Computed values

When Ti3Mn3InBi in Amm2, #38 is calculated with r²SCAN (remark: doubtful), the total magnetic moment per atom is 0.73 Bohr magnetons per atom.
When Fe2SeTe in P3m1, #156 is calculated with PBE, the formation energy is 0.06 eV atom⁻¹.
We ran PBEsol on NbVO5 in Cm, #8 (biaxial ε∥ = +3%, (001) plane) (remark: doubtful) and found that its minimum first-shell distance around O is 1.607 Å and its maximum first-shell bond length around oxygen is 2.155 Å.
When ScTaPb2Ge2 in C2, #5 (biaxial ε∥ = +4.5%, (100) plane) is calculated with PBE, the lattice parameter along the a axis is 5.607 Å, the unit cell dimension b is 9.812 Å, the length of lattice vector c is 5.747 Å, the D_calc is 9.759 g/cm^3, the average nearest-neighbour interatomic distance is 2.892 Å and the minimum first-shell distance around Ge is 2.840 Å.